Simulation summary

SrYMg4 [F-43m, cubic]
functional: r²SCAN
modulus of rigidity (G): 22.6 GPa
Young's modulus (Y): 55.8 GPa
negative ratio of transverse to axial strain: 0.24
D_calc: 2.67 g/cm³
bulk modulus B: 35.3 GPa
universal anisotropy: 0.41

Bi2CuO4 [I4cm, tetragonal]
functional: r²SCAN
modulus of rigidity (G): 29.2 GPa
Young's modulus (Y): 72.8 GPa
negative ratio of transverse to axial strain: 0.25
D_calc: 8.35 g/cm³
bulk modulus B: 45.2 GPa
universal anisotropy: 3.4
experiment: Bi2CuO4 (kusachiite, P4/ncc): density 8.64 g/cm³ (X-ray density)

HfTaCo2Ir2Zn2 [P-4m2, tetragonal]
functional: r²SCAN
modulus of rigidity (G): 72.7 GPa
Young's modulus (Y): 195 GPa
negative ratio of transverse to axial strain: 0.34
D_calc: 14.3 g/cm³
bulk modulus B: 206 GPa
universal anisotropy: 1.5

CaCo4Sn4Ge2 [I-42m]
functional: r²SCAN
modulus of rigidity (G): 60.1 GPa
Young's modulus (Y): 154 GPa
negative ratio of transverse to axial strain: 0.28
D_calc: 7.77 g/cm³
bulk modulus B: 114 GPa
universal anisotropy: 0.97

CsCl-type HfRu
functional: r²SCAN
modulus of rigidity (G): 109 GPa
Young's modulus (Y): 278 GPa
negative ratio of transverse to axial strain: 0.28
D_calc: 13.8 g/cm³
bulk modulus B: 209 GPa
universal anisotropy: 0.35

TiNb2Mo [Immm, orthorhombic]
functional: r²SCAN
modulus of rigidity (G): 50.3 GPa
Young's modulus (Y): 138 GPa
negative ratio of transverse to axial strain: 0.37
D_calc: 8.02 g/cm³
bulk modulus B: 172 GPa
universal anisotropy: 1.7

Hf3Ge2 [P4/mbm]
functional: r²SCAN
modulus of rigidity (G): 93.0 GPa
Young's modulus (Y): 229 GPa
negative ratio of transverse to axial strain: 0.23
D_calc: 12.1 g/cm³
bulk modulus B: 143 GPa
universal anisotropy: 0.19

Ba2La(CO3)3F [P2_1/m, monoclinic]
functional: r²SCAN
modulus of rigidity (G): 32.7 GPa
Young's modulus (Y): 85.1 GPa
negative ratio of transverse to axial strain: 0.30
D_calc: 4.66 g/cm³
bulk modulus B: 69.7 GPa
universal anisotropy: 0.58

C9H10N2O5 [P-1, triclinic]
functional: r2SCAN+rVV10
modulus of rigidity (G): 8.1 GPa
Young's modulus (Y): 20.8 GPa
negative ratio of transverse to axial strain: 0.28
D_calc: 1.64 g/cm³
bulk modulus B: 13.9 GPa
universal anisotropy: 4.4

Ni2ZnSi [P4/mmm, tetragonal]
functional: r²SCAN
modulus of rigidity (G): 69.8 GPa
Young's modulus (Y): 185 GPa
negative ratio of transverse to axial strain: 0.33
D_calc: 7.77 g/cm³
bulk modulus B: 179 GPa
universal anisotropy: 1.2

ZnS [P6_3mc, hexagonal]
functional: r²SCAN
modulus of rigidity (G): 35.8 GPa
Young's modulus (Y): 93.1 GPa
negative ratio of transverse to axial strain: 0.30
D_calc: 4.13 g/cm³
bulk modulus B: 78.5 GPa
universal anisotropy: 0.17
experiment: ZnS (F-43m): Young's modulus 74.5 GPa (Cleartran); ZnS (phase not stated): Poisson's ratio 0.29 (FLIR grade); ZnS (sphalerite, F-43m): shear modulus 31.5 GPa (298 K); ZnS (wurtzite, P63mc): density 4 g/cm³ (specific gravity); ZnS (zincblende, F-43m): bulk modulus 75 GPa

Ti3VRu4 [Pmmm]
functional: r²SCAN
modulus of rigidity (G): 114 GPa
Young's modulus (Y): 294 GPa
negative ratio of transverse to axial strain: 0.29
D_calc: 8.78 g/cm³
bulk modulus B: 233 GPa
universal anisotropy: 0.21

Ti5Zn2Sn [I4/mmm, tetragonal]
functional: r²SCAN
modulus of rigidity (G): 59.6 GPa
Young's modulus (Y): 152 GPa
negative ratio of transverse to axial strain: 0.28
D_calc: 6.04 g/cm³
bulk modulus B: 115 GPa
universal anisotropy: 1.8

DyCo4B4 [P4_2/nmc, tetragonal]
functional: r²SCAN
modulus of rigidity (G): 118 GPa
Young's modulus (Y): 304 GPa
negative ratio of transverse to axial strain: 0.29
D_calc: 8.51 g/cm³
bulk modulus B: 237 GPa
universal anisotropy: 0.63

Lu2OsB6 [Pbam, orthorhombic]
functional: r²SCAN
modulus of rigidity (G): 212 GPa
Young's modulus (Y): 485 GPa
negative ratio of transverse to axial strain: 0.15
D_calc: 11 g/cm³
bulk modulus B: 229 GPa
universal anisotropy: 0.03

Zr5Sn [Cmmm, orthorhombic]
functional: r²SCAN
modulus of rigidity (G): 40.6 GPa
Young's modulus (Y): 107 GPa
negative ratio of transverse to axial strain: 0.32
D_calc: 7.00 g/cm³
bulk modulus B: 97.8 GPa
universal anisotropy: 1.7

Mg2RuPt9 [P4/mmm, tetragonal]
functional: r²SCAN
modulus of rigidity (G): 93.3 GPa
Young's modulus (Y): 245 GPa
negative ratio of transverse to axial strain: 0.31
D_calc: 17.4 g/cm³
bulk modulus B: 217 GPa
universal anisotropy: 0.34

Nb2PdGa3 [P6_3/mmc, hexagonal]
functional: r²SCAN
modulus of rigidity (G): 90.0 GPa
Young's modulus (Y): 230 GPa
negative ratio of transverse to axial strain: 0.28
D_calc: 9.00 g/cm³
bulk modulus B: 174 GPa
universal anisotropy: 0.02

MnSe [P4/nmm, tetragonal]
functional: r2SCAN+rVV10
modulus of rigidity (G): 15.2 GPa
Young's modulus (Y): 37.6 GPa
negative ratio of transverse to axial strain: 0.24
D_calc: 4.80 g/cm³
bulk modulus B: 19.6 GPa
universal anisotropy: 2.5
experiment: MnSe (cubic, Fm-3m): density 5.59 g/cm³ (288 K)

TaCrGaC [P63mc]
functional: r²SCAN
modulus of rigidity (G): 107 GPa
Young's modulus (Y): 265 GPa
negative ratio of transverse to axial strain: 0.24
D_calc: 9.90 g/cm³
bulk modulus B: 170 GPa
universal anisotropy: 0.07

Ag2NiFeF7 [Imma, orthorhombic]
functional: r2SCAN+U
modulus of rigidity (G): 29.5 GPa
Young's modulus (Y): 79.4 GPa
negative ratio of transverse to axial strain: 0.34
D_calc: 5.30 g/cm³
bulk modulus B: 84.1 GPa
universal anisotropy: 0.23

Ca3La2Ir3O14 [C2/m, monoclinic]
functional: r²SCAN
modulus of rigidity (G): 75.4 GPa
Young's modulus (Y): 194 GPa
negative ratio of transverse to axial strain: 0.29
D_calc: 6.85 g/cm³
bulk modulus B: 150 GPa
universal anisotropy: 0.16

C6H12N6O10Zn [P-1, triclinic]
functional: r2SCAN+rVV10
modulus of rigidity (G): 13.3 GPa
Young's modulus (Y): 33.9 GPa
negative ratio of transverse to axial strain: 0.28
D_calc: 2.07 g/cm³
bulk modulus B: 20.0 GPa
universal anisotropy: 3.7

Zr2Ni2InSb [I-42d]
functional: r²SCAN
modulus of rigidity (G): 77.3 GPa
Young's modulus (Y): 193 GPa
negative ratio of transverse to axial strain: 0.25
D_calc: 7.80 g/cm³
bulk modulus B: 129 GPa
universal anisotropy: 0.07

Ga2SbP [P-4m2, tetragonal]
functional: r2SCAN+rVV10
modulus of rigidity (G): 43.5 GPa
Young's modulus (Y): 108 GPa
negative ratio of transverse to axial strain: 0.24
D_calc: 5.05 g/cm³
bulk modulus B: 69.2 GPa
universal anisotropy: 0.38

CoSnO3 [R3c, rhombohedral]
functional: r2SCAN+U
modulus of rigidity (G): 84.7 GPa
Young's modulus (Y): 222 GPa
negative ratio of transverse to axial strain: 0.31
D_calc: 6.64 g/cm³
bulk modulus B: 191 GPa
universal anisotropy: 0.03

ScRu4B4 [I4_1/acd, tetragonal]
functional: r²SCAN
modulus of rigidity (G): 101 GPa
Young's modulus (Y): 268 GPa
negative ratio of transverse to axial strain: 0.33
D_calc: 8.13 g/cm³
bulk modulus B: 265 GPa
universal anisotropy: 0.02

MoFeP2 [P6_3/mmc, hexagonal]
functional: r²SCAN
modulus of rigidity (G): 132 GPa
Young's modulus (Y): 321 GPa
negative ratio of transverse to axial strain: 0.22
D_calc: 6.62 g/cm³
bulk modulus B: 187 GPa
universal anisotropy: 0.30

NbOF3 [Cmcm, orthorhombic]
functional: r2SCAN+rVV10
modulus of rigidity (G): 51.3 GPa
Young's modulus (Y): 125 GPa
negative ratio of transverse to axial strain: 0.21
D_calc: 4.30 g/cm³
bulk modulus B: 40.6 GPa
universal anisotropy: 6.4

Ba2NF [R-3m, rhombohedral]
functional: r²SCAN
modulus of rigidity (G): 25.1 GPa
Young's modulus (Y): 65.0 GPa
negative ratio of transverse to axial strain: 0.29
D_calc: 5.57 g/cm³
bulk modulus B: 51.8 GPa
universal anisotropy: 0.23

BaMg5Cu2 [Immm, orthorhombic]
functional: r²SCAN
modulus of rigidity (G): 16.2 GPa
Young's modulus (Y): 42.6 GPa
negative ratio of transverse to axial strain: 0.31
D_calc: 3.38 g/cm³
bulk modulus B: 37.4 GPa
universal anisotropy: 1.0

CuPdTe4 [P2/m, monoclinic]
functional: r²SCAN
modulus of rigidity (G): 24.9 GPa
Young's modulus (Y): 65.7 GPa
negative ratio of transverse to axial strain: 0.32
D_calc: 7.66 g/cm³
bulk modulus B: 60.0 GPa
universal anisotropy: 1.2